Calculated properties

Formula; Symmetry; Case; Theory; Remark; Result
Pt2S2SeTe; P2/m; neutral S-on-Te antisite, 24-atom host supercell, chemical potentials taken from the elemental phases; HSE06; doubtful: it includes the strain energy of another functional's geometry; defect formation energy -0.13 eV
YbGa2Al2(100) surface; I4/mmm; 6.2 Å thick film; r²SCAN; -; work function φ 4.33 eV
HfInSe2(11-20) surface; R3m; 7.2 Å thick film; PBEsol; -; surface energy 0.66 J/m^2
Co2Cu5; R-3m; (11-20) surface, 5.0 Å film; LDA; doubtful: it includes the strain energy of another functional's geometry; surface energy 2.82 J/m^2
Ba4As2ClI; P2/m; substitutional Se impurity at the Cl site, substituted fraction x = 1/4; HSE06; -; "calculated widest DOS gap near the Fermi level E_F 1.121 eV; calculated gap between the highest occupied and lowest unoccupied levels 0.569 eV; net spin magnetisation per cell 1 μ_B; maximum site-projected spin moment 0.516 μ_B"
TaNb2W8(110) surface; C2/m; 9.3 Å thick film; HSE06; -; work function φ 3.84 eV
Fe4CoNiSn6; Immm; -; optB88-vdW; -; total magnetic moment per atom 0.41 μ_B/atom
HfRuSi; Pnma; -; r2SCAN+D3(BJ)-ATM; -; E_f -0.99 eV atom⁻¹
InGa4NAs4(010) surface; Cm; 5.9 Å thick film; HSE06; -; calculated direct gap E_g,dir 1.466 eV
Ca2Pd4Ga3Sb; P-4m2; neutral missing Pd atom (site 2 of 3), cell size N_atoms = 30; HSE06; -; mean density of states in a window of roughly ±0.4 eV centred on E_F 0.352 states/eV per atom
In7GaSe8; -; neutral In vacancy (site 3 of 3) in a sheet, 32-atom cell, from the pure elements; PBEsol; -; defect formation energy 2.33 eV
IrCo2Ni; -; thin (11-20)-oriented layer, ~8 Å thick, outermost Co replaced by Ru; HSE06; -; "mean density of states in a window of roughly ±0.2 eV centred on E_F 0.222 states/eV per atom; spin polarization P close to the Fermi level 6.09 %; maximum site-projected spin moment 2.247 μ_B"
tetragonal H4NI; -; substitutional S impurity at the I site, substituted fraction x = 1/8; r2SCAN+D3(BJ); -; "net spin magnetisation per cell 1 μ_B; maximum site-projected spin moment 0.508 μ_B"
Ga2MnWO8; Cmmm; Hg substituting for Ga, 1 in 8; PBEsol; doubtful; net spin magnetisation per cell 11 μ_B
YAlN2; P-4m2; neutral Al-on-Y antisite, 32-atom cell; HSE06; -; "avg. 1NN radial relaxation around the defect (+ outward, − inward) -0.257 angstrom; largest host-atom relaxation distance 0.257 angstrom"
NiAuIn4; P4/mmm; -; r²SCAN; -; "lattice parameter along the a axis 4.450 angstrom; c-axis lattice parameter 6.504 angstrom"
Ti6CoSe2(10-10) surface; P-62m; 11.9 Å thick film; PBEsol; -; total magnetic moment per atom 0.10 μ_B/atom
ScAl5N6; P-4m2; neutral missing Sc atom, 48-atom host supercell, chemical potentials taken from the elemental phases; vdW-DF-C09; doubtful: it includes the strain energy of another functional's geometry; defect formation energy 9.18 eV
Mg4LaCu; P-62m; Ca substituting for Mg (next to 2 Cu, 2 La and 8 Mg), 1 in 24; HSE03; -; mean density of states in a window of roughly ±0.4 eV centred on E_F 0.538 states/eV per atom
SrCaPtCuAl4; Pm; -; BEEF-vdW; -; mean density of states in a window of roughly ±0.4 eV centred on E_F 0.424 states/eV per atom
AgCuAu2Sn2(110) surface; Cmme; 8.0 Å thick film; r²SCAN; -; work function φ 4.51 eV
IrAg2Zn5; C2/m; -; HISS; -; mean density of states in a window of roughly ±0.4 eV centred on E_F 0.227 states/eV per atom
Sn2Se3(0001) surface; R-3c; 6.5 Å thick film; PBEsol; -; calculated E_gap 0.54 eV
Sn2Si5C; Cm; -; PBEsol; -; "mean density of states in a window of roughly ±0.2 eV centred on E_F 0.075 states/eV per atom; Hill-averaged shear modulus G_H 52.15 GPa; aggregate Young's modulus Y (VRH) 130.9 GPa; Poisson's ratio from the Hill-averaged bulk and shear moduli 0.255; empirically predicted hardness H_V 7.874 GPa; polycrystalline longitudinal sound velocity 6.267 km/s"